Formula, Space group, Case, Method, Remark, Result
(100) TiMnSb surface, Pnma, 13.4 Å film, r2SCAN, doubtful, specific surface energy 1.25 J/m2
Ga6P2AsSb3, P1, "neutral Ga(i), 24-atom cell, from the pure elements", r2SCAN+SOC, doubtful: it includes the strain energy of another functional's geometry, formation energy E_f 2.07 eV
(010) TaW2Mo surface, Immm, 6.7 Å film, HSE06, -, calculated band gap E_g 0.00 eV
Ba2Sr2Pd, P4/mmm, "neutral Ar(i), 30-atom cell", HISS, -, electronic density of states near the Fermi level (within about 0.4 eV) 0.702 states/eV per atom
Ca3MoO6, R-3, -, HSE06, -, atomic volume 13.8 Å3/atom
NaZn2InS4, Cm, -, PBEsol, -, modulus of rigidity (Hill average) 14.45 GPa; polycrystalline Young's modulus (Hill) 39.28 GPa; maximum phonon frequency at Γ (simulation cell) 341.8 cm^-1; Voigt-Reuss-Hill Poisson ratio ν_VRH 0.359; polycrystalline longitudinal elastic wave velocity v_l 4.206 km/s; polycrystalline transverse sound velocity 1.972 km/s
Sc10Sb3Te3, P-62m, "I substituting for Te, 1 in 6", PBEsol, -, substitution energy E_sub 1.25 eV
Ca2Pd6Sn, P-3, "neutral O(i), 27-atom cell, from the pure elements", r2SCAN, -, formation energy E_f -1.53 eV
TiCu8, I4/mmm, -, PET-OMAD-S (machine-learned potential), -, min. optical phonon freq. at Γ (imag. as negative) 135.2 cm^-1
L12 TiPt3, Pm-3m, "Lu substituting for Ti, 1 in 8", HISS, doubtful, electronic density of states near the Fermi level (within about 0.4 eV) 0.197 states/eV per atom
Hf3SnN2, P6_3/mmc, "neutral v(Hf) (3-fold site), 36-atom cell, from the pure elements", HSE06, doubtful: it includes the strain energy of another functional's geometry, formation energy E_f 2.16 eV
Ba4SO3, P-43m, -, r2SCAN, -, ΔH_f -2.52 eV per atom